Simulation summary

Calculations on rock salt CaPo with r²SCAN+rVV10 yield a rigidity modulus of 24 GPa and a Young's modulus E of 59 GPa. With r2SCAN meta-GGA, we obtain for Ca2Ag5 (Ibam) a net magnetization of 0.00 μ_B/atom. With r2SCAN meta-GGA, we obtain for Fe$_5$Ni$_3$ (Cmmm, no. 65) a mean E$_{vac}$ for a set of vacancies of 1.56 eV. With r2SCAN meta-GGA, we obtain for the (10-10) surface of IrSi64 (R-3m) a surface energy of 1.46 J/m². With the study of a defect (r²SCAN+rVV10, against HSE06's band edges), we obtain for Zn substituting for Al in ordered AlSb$_{0.5}$As$_{0.5}$ (I$\bar{4}$2d, no. 122) a mid-gap defect formation energy in the most favourable chemical-potential limit of 0.15 eV. Calculations on HgNi$_8$Co$_3$(PO$_4$)$_8$ (P1, no. 1) with r²SCAN+U yield a rigidity modulus of 49 GPa and a Young's modulus E of 128 GPa. With HSE06 hybrid DFT, we obtain for RhGa15Bi8P8 (C2) (remark: without spin-orbit coupling) a calculated energy gap of 0.08 eV. Calculations on BaAg$_2$SiTe$_4$ (I222, no. 23) with HSE06 hybrid DFT yield a calculated smallest valence-to-conduction band separation at the same k-point of 0.22 eV. With HSE06 with spin-orbit coupling, we obtain for Ag$_2$Ga$_2$TeS$_3$ (C2, no. 5) an E$_g$,dir − E$_g$ (HSE06+SOC) of 0.00 eV and a SOC-induced band gap narrowing (HSE06) of 0.05 eV. With r2SCAN meta-GGA, we obtain for Fe$_3$Co$_7$ (C2/m, no. 12) an E$_f$ of -0.12 eV atom⁻¹. With derived from HSE06, and from the study of doping limits (r²SCAN, against HSE06's band edges), we obtain for wurtzite-derived ZnSiN$_2$ a Fermi energy range ΔE$_F$ between the two doping limits of 2.65 eV. With r2SCAN meta-GGA, we obtain for BaBiO(BO$_3$) (Pnma, no. 62) a volume of 15.5 Å3/atom. Calculations on Rb$_3$GeO$_3$(NH$_2$) (P$\bar{1}$, no. 2) with r2SCAN meta-GGA yield a depth of the hole polaron level of 2.02 eV and a self-trapping energy E$_{ST}$ of a hole of 0.814 eV. Calculations on ZrNiZn5 (P4/mmm) with r2SCAN meta-GGA yield a bulk modulus B$_0$ of 109 GPa. Calculations on Fe on Al's site in Ga7AlP8 (F-43m) with r²SCAN, against HSE06's band edges yield an acceptor ionisation energy (E$_A$ − E$_V$) of 1.03 eV and a depth of the deepest CTL from the closest band edge of 1.03 eV. Calculations on GaSiO$_3$ (P$\bar{3}$1m, no. 162) with r2SCAN meta-GGA yield a volume of 11.4 Å3/atom.